{"compound": "H at the Σ3 (112)[1-10] symmetric tilt grain boundary (coherent twin) in bcc Mo", "system": "interstitial solute, 1.37×10¹⁴ atoms/cm²", "method": "r2SCAN + Landauer transport", "remark": "this method missed its lab check on pure metals' clean boundaries; may not be converged", "added area-specific resistance vs. the undoped boundary [fΩ m²]": 0.007, "RA product [fΩ m²]": 0.661, "mean electron reflection probability [%]": 44.2, "areal Landauer conductance [×10¹⁵ S/m²]": 0.6696}
{"compound": "Al at the Σ27 (115)[1-10] symmetric tilt grain boundary in fcc Cu", "system": "taking the place of copper atoms, 3.01 solute atoms per square nanometre", "method": "LAK + Landauer transport", "remark": "the same calculation in r2SCAN missed its lab check on pure metals' clean boundaries; may depend on the cell's size; may not be converged; the boundary changed form in its last relaxation", "added area-specific resistance vs. the undoped boundary [fΩ m²]": 0.079, "RA product [fΩ m²]": 0.203, "mean electron reflection probability [%]": 18.6, "areal Landauer conductance [×10¹⁵ S/m²]": 0.9172}